DFT results

- free-standing HfO2 slab (parent phase: tetragonal P42/nmc, orientation: (110), cation layers: 12), clean slab, indexed to a 3.6 × 3.6 × 5.2 Å bulk cell: r2SCAN+rVV10 (remark: not checked against measurements; it may have no barrier to the lower form; only metastable) avg. cation Bader charge, cation layer no. 1 from surface, avg. of both faces 2.58 e, avg. cation Bader charge, cation layer no. 2 from surface, avg. of both faces 2.65 e, avg. cation Bader charge, cation layer no. 3 from surface, avg. of both faces 2.67 e, avg. cation Bader charge, cation layer no. 4 from surface, avg. of both faces 2.67 e, avg. cation Bader charge, cation layer no. 5 from surface, avg. of both faces 2.67 e, avg. cation Bader charge, cation layer no. 6 from surface, avg. of both faces 2.67 e